Simulation summary

crystal & system & theory & remark & In 3d5/2 binding energy (referenced to the vacuum level of the adsorbate-free surface, calibrated to one measured line) [eV] \\
\hline
clean (111) facet of bixbyite-structured In2O3 & surface In atom (bonded to 4 O, and to 2 F of the adsorbate; 1.0 Å below the adsorbate-free surface's top heavy atom) beside reacted MoF6 (split into F5MoO (with O from the slab, on In) and F (on In)), coverage 0.56 × 10¹⁴ cm⁻² & PBEsol ΔSCF on r²SCAN+rVV10 geometries & its lab check passed, but had no case like this; its calibration, in a metal, may not carry over; other products may be lower & 449.71 \\